Computed values

Q: What does r2SCAN give for the (110) facet of Cr1 O4 Sb1 [I4$_1$md, No. 109]?
A: The surface energy is 1.55 J/m2.

Q: What does r2SCAN give for the (011) facet of N1 Ti3 Zr1 [Cmcm, No. 63]?
A: The surface energy is 1.92 J/m2.

Task: estimate the r2SCAN result for the (411) surface of Mg5Ag3 [I4/mcm].
Answer: surface energy 0.94 J/m2

Task: estimate the r2SCAN result for the (001) surface of Th4CN3 [I4/mmm].
Answer: surface energy 1.19 J/m2

Task: estimate the r2SCAN result for the (10$\bar{1}$4) facet of B2 Cr1 O6 Y1 [R$\bar{3}$, No. 148].
Answer: surface energy 1.04 J/m2

Q: What does r2SCAN give for the (221) surface of Y3AlC [Pm-3m]?
A: The surface energy is 1.51 J/m2.

Task: estimate the r2SCAN result for the (11$\bar{1}$) facet of Na3 O6 Sb1 Zn2 [C2/m, No. 12].
Answer: surface energy 0.91 J/m2

Q: What does r2SCAN give for the (001) facet of perovskite PrGaO$_3$?
A: The surface energy is 1.48 J/m2.

Task: estimate the r2SCAN result for the (011) surface of Y3Rh3Ga8 [Immm].
Answer: surface energy 1.38 J/m2

Task: estimate the r2SCAN+rVV10 result for the (12$\bar{2}$) facet of C6 N6 O3 [P2$_1$, No. 4].
Answer: surface energy 0.16 J/m2

Q: What does r2SCAN give for the (120) surface of InAlO3 [Pnma]?
A: The surface energy is 1.58 J/m2.

Task: estimate the r2SCAN result for the (101) facet of Fe1 Ga1 Ta4 [P4/mcc, No. 124].
Answer: surface energy 2.72 J/m2

Task: estimate the r2SCAN result for the (10$\bar{1}$2) facet of Sc$_2$InC MAX phase.
Answer: surface energy 1.34 J/m2

Task: estimate the r2SCAN result for the (11$\bar{2}$6) facet of Ba3 O9 W2 [R$\bar{3}$c, No. 167].
Answer: surface energy 0.60 J/m2

Q: What does r2SCAN give for the (11$\bar{2}$0) facet of Hf3 Mo1 Zn2 [P$\bar{3}$m1, No. 164]?
A: The surface energy is 2.03 J/m2.

Q: What does r2SCAN give for the (150) facet of Pd2 Te1 [Cmc2$_1$, No. 36] (remark: perhaps lowered by a distortion)?
A: The surface energy is 0.48 J/m2.